First-principles data

formula	system	functional	remark	Fermi contact hyperfine parameter a of ¹¹⁵In [MHz]	¹¹⁵In dipolar hyperfine coupling T (A∥ = A_iso + 2T) [MHz]
bixbyite In2O3	indium-site aluminum neighboring indium-site molybdenum, charge +1, spin 1, on the In site with 6 O at a mean 2.18 Å and the In site with 6 O at a mean 2.19 Å, about C1 symmetry, nucleus: In with 6 O at 2.12 to 2.26 Å, 3.3 Å from the atom with the most spin	HSE06	the isotropic part lacks core polarization	112	1.76